Simulation summary

Formula; Symmetry; Case; Functional; Remark; Semilocal electron affinity [eV]; Semilocal ionisation energy [eV]
Li3LuO3; R-3; (0001) surface; r2SCAN; -; -1.08; 4.00
(001) CaTeO3 surface; Pmmn, no. 59; -; r2SCAN+rVV10; the crystal distorts in a learned potential; 1.66; 5.04